Compound	Space group	Method	Mean atomic volume [Å³/atom]
intermetallic LuY₂Fe₃Co₆	R3̄m	DFT (r2SCAN)	14.7
BaCuZn2	R-3m	PET-OMAD-S (machine-learned potential)	22.6
Pb₄Mg₂Ge₂SeS₇	Fmm2	DFT (PBEsol)	22.3
Y3Ni2AuIn3	P-62m	DFT (PBEsol)	20.5
Ba3Sr5Mg	Imm2	DFT (PBEsol)	49.7
scandium platinum selenide (Sc₆PtSe₂)	P6̄2m	DFT (PBEsol)	19.5
scandium titanium antimonide (Sc₄TiSb₅)	I4/mmm	DFT (PBEsol)	23.7
Ta8Sn	I4/mmm	DFT (r2SCAN)	18.4
MgBeSi₂As₄	I4̄	r²SCAN-L	21.2
intermetallic Ag₈In₂Ga	C2/m	DFT (PBEsol)	17.4
Ti₄Rh₄AsP₃	P4̄3m	DFT (PBEsol)	15.6
gadolinium yttrium scandium oxide (GdYSc₂O₆)	Pmn2₁	SevenNet-l3i5+D3(BJ) (machine-learned potential)	12.4